{"formula": "a-HfO2 (6.7 OH/nm²)", "case": "reaction [C6H6N]* + HfCp(OMe)3 → OMe* + [C6H6N]Hf(C5H5)(OMe)2 (HfCp(OMe)3 = (cyclopentadienyl)trimethoxohafnium) at a full inhibitor layer of aniline (bound by aniline + OH* → C6H6N* + H2O; 4.2 per nm²), less one molecule per cell,, 1.19 nm² of surface per supercell", "xc": "r2SCAN+rVV10", "remark": "not checked against measurements; one patch of a glass that a learned potential made", "energy of the separated products relative to the separated reactants [eV]": 0.23}
{"formula": "amorphous Si3N4 with 4.3 NH2 and 4.3 NH per nm²", "case": "reaction N-H* + Ni(dmap)2 → N-Ni(dmap)* + Hdmap (Ni(dmap)2 = bis(1-dimethylamino-2-propoxo)nickel), 2.33 nm² cell", "xc": "rev-vdW-DF2//r2SCAN+rVV10", "remark": "not checked against measurements; a structure isn't fully relaxed; its edge-sharing tetrahedra may be unusually reactive; one patch of a glass that a learned potential made; the slab has a lower form", "reaction energy from the separated reactants to the adsorbed products [eV]": 0.08, "energy of desorption of the volatile product [eV]": 0.77}
{"formula": "clean TiN(100)", "case": "reaction C4H3S* + H2 → thiophene + H* at a full inhibitor layer of thiophene (bound by thiophene → C4H3S* + ½ H2; 3.9 per nm²), 1.78 nm² of surface per supercell", "xc": "r2SCAN+rVV10", "remark": "this method missed its lab check on layers' densities and losses; other bonds change too", "energy of the separated products relative to the separated reactants [eV]": 0.75, "energy of desorption of the volatile product [eV]": 0.98}
{"formula": "amorphous MoO3 slab with a surface OH density of 4.1 per nm², modeling the native oxide on molybdenum", "case": "reaction O-H* + Ru(EtCp)2 → O-Ru(EtCp)* + EtCpH (Ru(EtCp)2 = bis(ethylcyclopentadienyl)ruthenium) at a full inhibitor layer of acetic acid (bound by AcOH + OH* → C2H3O2* + H2O; 4.1 per nm²), less one molecule per cell,, 1.46 nm² of surface per supercell", "xc": "rev-vdW-DF2//r2SCAN+rVV10", "remark": "not checked against measurements; a structure isn't fully relaxed; one patch of a glass that a learned potential made; the reference layer relaxed to a lower form", "reaction energy from the separated reactants to the adsorbed products [eV]": 0.01, "energy of the separated products relative to the separated reactants [eV]": 1.54}
{"formula": "a-SiO2 (4.1 OH/nm²)", "case": "reaction O-[C10H23Si]* + HfCp(NMe2)3 → O-Hf(C5H5)(NMe2)2* + [C10H23Si]NMe2 (HfCp(NMe2)3 = (cyclopentadienyl)tris(dimethylamido)hafnium) at a full inhibitor layer of (dimethylamino)dimethyl(octyl)silane (bound by SiMe2(nOct)(NMe2) + H* → SiC10H23* + C2H7N; 2.8 per nm²), 1.45 nm² of surface per supercell", "xc": "optB88-vdW//r2SCAN+rVV10", "remark": "not checked against measurements; a spectator ligand has slipped on or left its metal; one patch of a glass that a learned potential made; the slab has a lower form", "reaction energy from the separated reactants to the adsorbed products [eV]": 1.93}
{"formula": "bare W(110) surface", "case": "reaction MoCl5 → MoCl4* + Cl* at a full inhibitor layer of (3-aminopropyl)triethoxysilane (bound by APTES → SiC7H18NO2* + C2H5O*; 1.3 per nm²), 1.48 nm² of surface per supercell", "xc": "rev-vdW-DF2//r2SCAN+rVV10", "remark": "not checked against measurements; other bonds change too; the reference layer relaxed to a lower form", "reaction energy from the separated reactants to the adsorbed products [eV]": -4.34}
{"formula": "a-Al2O3 (7.2 OH/nm²)", "case": "reaction C4H7O2* + H2 → nPrCOOH + H* at a full inhibitor layer of butanoic acid (bound by nPrCOOH + OH* → C4H7O2* + H2O; 4.5 per nm²), 1.11 nm² of surface per supercell", "xc": "optB88-vdW//r2SCAN+rVV10", "remark": "r2SCAN+rVV10 missed its lab check on layers' densities and losses; one patch of a glass that a learned potential made; the reference surface relaxed to a lower form; the slab has a lower form", "reaction energy from the separated reactants to the adsorbed products [eV]": 1.28, "energy of the separated products relative to the separated reactants [eV]": 2.32, "energy of desorption of the volatile product [eV]": 1.04}
{"formula": "bare Cu(111) surface", "case": "reaction C12H28NSi* → CH2* + C11H26NSi* at a full inhibitor layer of (dimethylamino)dimethyl(octyl)silane (bound by SiMe2(nOct)(NMe2) → SiC12H28N* + ½ H2; 1.3 per nm²), 1.48 nm² of surface per supercell", "xc": "optB88-vdW//r2SCAN+rVV10", "remark": "r2SCAN+rVV10 missed its lab check on layers' densities and losses; counts from a higher form of the layer; the products may lie far above their lowest places", "reaction energy to the adsorbed products [eV]": 1.60}
{"formula": "(2×1)-reconstructed Si0.5Ge0.5(100) with each dimer atom capped by one H", "case": "reaction Si-H* + GeCl4 → Si-Cl* + GeHCl3, 1.22 nm² of surface per supercell", "xc": "optB88-vdW//r2SCAN+rVV10", "remark": "not checked against measurements; one random arrangement of the alloy", "reaction energy from the separated reactants to the adsorbed products [eV]": -0.80, "energy of the separated products relative to the separated reactants [eV]": -0.44, "energy of desorption of the volatile product [eV]": 0.36}
{"formula": "bare Mo(110) surface", "case": "reaction [C2H5S]* + Mo(CO)6 → [C2H5S]Mo(CO)5* + CO at a full inhibitor layer of diethyl sulfide (bound by Et2S → C2H5S* + C2H5*; 2.6 per nm²), 1.54 nm² of surface per supercell", "xc": "optB88-vdW//r2SCAN+rVV10", "remark": "not checked against measurements", "reaction energy from the separated reactants to the adsorbed products [eV]": 0.19, "energy of the separated products relative to the separated reactants [eV]": 0.90}
{"formula": "OH-covered wurtzite CoO(0001) (5.7 bridging OH/nm²) as a model for the native oxide on Co", "case": "reaction Ru(tmm)(CO)3 → C7H5O3Ru* + H* (by C-H scission, and then H2O leaves to the gas; Ru(tmm)(CO)3 = tricarbonyl(trimethylenemethane)ruthenium) at a full inhibitor layer of 3-hexyne (bound by hexyne + H* → C6H11*; 2.8 per nm²), 1.40 nm² of surface per supercell", "xc": "r2SCAN+rVV10", "remark": "not checked against measurements", "reaction energy from the separated reactants to the adsorbed products [eV]": 2.12, "energy of the separated products relative to the separated reactants [eV]": 3.44}